DFT results

Task: estimate the scalar-relativistic ωB97M-V result for an isolated pair of neutral I and Pt atoms (lowest electronic state found, relative to the separate atoms) (remark: not checked against measurements; lacks spin-orbit coupling, which matters here).
Answer: interaction energy (2 Å apart) 0.010 eV and interaction energy (2.2 Å apart) -2.188 eV

Task: estimate the CCSD(T)//ωB97X-D3(BJ) result for dissociative electron attachment to gas-phase SnH2(OH2) giving SnH(OH2)⁻ (a weakly bound complex of fragments) + H (remark: not checked against measurements).
Answer: thermochemical threshold energy at 0 K 1.50 eV

Q: What does CCSD(T)//PBE0-D3(BJ) give for the gas-phase reaction TeMe(hmds) → TeMe + hmds (hmds: bis(trimethylsilyl)amido) (remark: not checked against measurements; spin-orbit coupling is treated only roughly)?
A: The bond dissociation enthalpy at 298 K is 247.6 kJ/mol.

Q: What does r2SCAN+rVV10 give for a surface Ir atom (bonded to H and 9 Ir, and to C of the adsorbate; 1.1 Å below the adsorbate-free surface's top heavy atom) beside reacted Ta(NMe2)5 (split into C10H28N5Ta (on Ir and O) and 2 × H (on Ir)) on Ir(111), with a quarter layer of O in fcc hollows (2×2) (coverage 0.98 per nm²) (remark: other products may be lower)?
A: The bond length Ir-H is 1.77 Å, the shortest bond length Ir-Ir is 2.66 Å, the longest bond length Ir-Ir is 2.93 Å and the bond length Ir-C (to the adsorbate) is 2.06 Å.

Task: estimate the PBE0-D3(BJ)//ωB97X-D3(BJ) result for the gas-phase dissociative electron attachment e⁻ + Et2S2 → CH3CH2SS + C2H5⁻ (parent molecule: diethyl disulfide) (remark: not checked against measurements).
Answer: thermochemical threshold energy at 0 K 2.75 eV

Task: estimate the ωB97M-V//ωB97X-D3(BJ) result for the gas-phase dissociation RuH2(CO)2⁺ (rearranged) → RuH2(CO)⁺ (rearranged) + CO (remark: not checked against measurements; unsure, as CCSD(T) disagrees; a ground state's spin is unsure).
Answer: dissociation energy at 0 K 1.58 eV

Q: What does CCSD(T)//ωB97X-D3(BJ) give for the gas-phase electron-impact dissociative ionization SnCl2(OH)2 + e⁻ → Cl⁺ + SnCl(OH)2 + 2e⁻ (remark: not checked against measurements)?
A: The thermochemical threshold energy at 0 K is 16.61 eV.

Q: What does ωB97M-V/SMD//B3LYP-D4 with no outer waters and a literature proton hydration energy give for the aqueous equilibrium [ZrF3(OH)(H2O)4] ⇌ [ZrF3(OH)2(H2O)]⁻ + 2 H2O + H⁺ (remark: this method missed its lab check; the method's mean absolute error on like measurements is 4.1 log units)?
A: The pKa at 25 °C is -0.4 and the standard Gibbs energy of reaction at 25 °C is -2.1 kJ/mol.

Q: What does B3LYP-D4/C-PCM give for aqueous Si-O scission with OH⁻ as the etching species (Si(OH)2F-OSiH3 cluster for SiO2) (1 further explicit water, etchant at 1 mol/L, associative path) (remark: this method missed its lab check; with so few waters the separated reactants lie too high, so the etchant seems too reactive)?
A: The Gibbs energy rise at 25 °C (between the two points that set ωB97M-V's barrier) is 61.4 kJ/mol.

Task: estimate the r2SCAN+rVV10 result for a single N atom interacting with a perfect free-standing graphene monolayer (at the TS for diffusion through the layer) (remark: bonds of the sheet break open; the spin state depends on the k-mesh).
Answer: net spin moment 1 μB

Q: What does scalar-relativistic LDA give for an isolated pair of neutral He and W atoms (lowest electronic state found, head-on collision, by centre-of-mass energy) (remark: not checked against measurements)?
A: The distance of closest approach (at 300 eV) is 0.471 Å, the distance of closest approach (at 1000 eV) is 0.2975 Å and the distance of closest approach (at 3000 eV) is 0.1829 Å.

Q: What does rev-vdW-DF2//r2SCAN+rVV10 give for the reaction benzotriazole → C6H5N3* (with its ring open) on bare Ru(0001) (1.01 nm² cell) (remark: not checked against measurements)?
A: The reaction energy (from the separated reactants to the adsorbed products, with the surface annealed) is -4.07 eV.

Q: What does r2SCAN + a Boltzmann size-effect model give for 6R-CaSi2 in R-3m, #166 ((10-11) single crystal, transport along [-12-10], fully diffuse surface scattering (p = 0)) (remark: not checked against measurements; its bulk resistivity comes from a calculation that missed its lab check)?
A: The thin-film resistivity at 295 K (5 nm thick) is 66.4 μΩ cm, the thin-film resistivity at 295 K (10 nm thick) is 48.1 μΩ cm and the thin-film resistivity at 295 K (20 nm thick) is 37.7 μΩ cm.

Q: What does r2SCAN+rVV10//rev-vdW-DF2 give for CH3N_ad → CH3_ad + N_ad on Al-terminated γ-TiAl (110) (remark: not checked against measurements; the slab's lower magnetic state isn't used)?
A: The reaction energy (each species adsorbed separately) is -0.62 eV.

Task: estimate the rev-vdW-DF2 result for an ordered monolayer of the thiol C11H25NS (R-SH → RS* + H*, R = 11-aminoundecyl, H* on a surface anion) on alpha-phase Al2O3 with a clean exposed (0001) plane (coverage 3.41 molecules nm⁻², 2 per surface cell) (remark: this kind of calculation missed its lab check; such tilts were far too large).
Answer: mean tilt of the tails from the surface normal 54 degrees

Task: estimate the r2SCAN + SOC result for SrHg3 in P63/mmc (r2SCAN structure).
Answer: ballistic conductance per area (across the (0001) plane) 0.427 ×10¹⁵ S/m², ballistic conductance per area (across the (10-10) plane) 0.398 ×10¹⁵ S/m², ballistic conductance per area (across the (11-20) plane) 0.404 ×10¹⁵ S/m² and ballistic conductance per area (across the (10-11) plane) 0.425 ×10¹⁵ S/m²

Q: What does DFT-PBEsol give for a single Cu adatom at a B-type step on Cu(111) with Co in every other edge site (remark: the same calculation in r2SCAN+rVV10 missed its lab check on barriers; the added element's arrangement is assumed)?
A: The hopping barrier on the upper terrace is 0.064 eV, the hopping barrier along the step's foot is 0.385 eV, the barrier for descending the step by a hop, from its upper edge is 0.440 eV, the Ehrlich-Schwoebel barrier by a hop (descent saddle less terrace saddle) is 0.255 eV and the Ehrlich-Schwoebel barrier by exchange (descent saddle less terrace saddle) is 0.005 eV.

Q: What does r2SCAN-D4//ωB97X-D3(BJ) give for the gas-phase dissociative ionization e⁻ + RuCp(CO) → RuCp⁺ + CO + 2 e⁻ (remark: not checked against measurements)?
A: The thermochemical threshold energy at 0 K is 8.54 eV.

Task: estimate the one-shot HSE06 on r2SCAN+rVV10 orbitals and geometries result for a free-standing (100) film of 6 cation layers cut from monoclinic (P21/c) ZrO2 (at +1.5% biaxial strain, bare) (remark: this method missed its lab check; the k-mesh can miss a band edge).
Answer: ionisation energy (from the bulk band edge, mean of both faces) 8.56 eV

Task: estimate the DFT (LDA) result for antipolar orthorhombic (Pbca) ZrO2 with Y on 12.5% of the cation sites and Mo on 6.25% of the cation sites (stress-free, one quasi-random Zr26Y4Mo2O64 cell) (remark: not checked against measurements).
Answer: energy relative to the polar Pca21 phase -6.4 meV per formula unit

Task: estimate the DFT-r2SCAN result for a Ga atom (bonded to 4 O; 2.71 Å from the defect) at an O vacancy holding one H (charge -1; as H on metal; the missing O was bonded to 3 In and 1 Ga; nearest metals In at 1.6 Å, In at 1.7 Å, In at 2.5 Å, In at 3.3 Å and In at 3.4 Å) in amorphous multicomponent oxide with In, Ga and Zn cations in a mole ratio of 4:1:1 (remark: not checked against measurements; a learned potential made the glass; it may ionize in a larger cell; metals trap two of the electrons, and in HSE06 such forms are almost never as stable as charge +1; without the cell's charged background, about 0.2 eV higher per unit of positive charge; with the core hole its sign may differ).
Answer: initial-state Ga 1s binding-energy shift (relative to its element's mean in the defect-free film) -0.66 eV and initial-state Ga 1s binding-energy shift (relative to the same atom without the defect) -0.65 eV

Task: estimate the r2SCAN+rVV10 result for the reaction Si-O + HF → Si-F + H-O of one molecule with one Si-O bond in BPSG oxide with atomic ratios B/Si = 3/14 and P/Si = 2/14 (simulation cell Si28B6P4O75) (product structure from scission of a representative 1.61 Å bond in a 137° Si–O–Si bridge, target Si originally bound to 4 O, departing O to 2 Si) (remark: the glass is a bond-switching model).
Answer: distance from the attacked Si to the leaving O 3.33 Å, distance from the attacked Si to the molecule's F 1.58 Å, distance from the molecule's F to the transferred H 3.50 Å and distance from the leaving O to the transferred H 0.97 Å

Task: estimate the HSE06 on r2SCAN geometries result for an In atom (bonded to 6 O; 3.71 Å from the defect) at interstitial H (charge -1; as H on metal; nearest metals In at 1.8 Å, In at 2.0 Å, In at 2.2 Å, In at 3.0 Å and In at 3.4 Å) in amorphous In2O3 (remark: such values missed their lab check, which had only other elements; a learned potential made the glass; usually not the lowest form at this charge; includes a lasting rearrangement of the glass).
Answer: quadrupole coupling C_Q of ¹¹⁵In 128 MHz

Task: estimate the RPBE//r2SCAN+rVV10 result for the reaction EtI → C2H5* + I* (EtI = iodoethane) on clean Mo(110) surface (1.12 nm² supercell) (remark: not checked against measurements).
Answer: reaction energy (from the separated reactants to the adsorbed products) -2.08 eV